Computed values

Compound, System, Theory, Remark, Result
bare Mo(110) slab, "reaction RuCp2 → C10H9Ru* + H* (by C-H scission; RuCp2 = bis(cyclopentadienyl)ruthenium), 1.12 nm² periodic slab model", optB88-vdW//r2SCAN+rVV10, not checked against measurements, reaction energy (from the separated reactants to the adsorbed products) -3.71 eV
CH3C(C)O* + O* → CH2C(C)O* + OH* on Ru(10-15), -, r2SCAN+rVV10//rev-vdW-DF2, not checked against measurements, reaction energy (each species adsorbed separately) 0.03 eV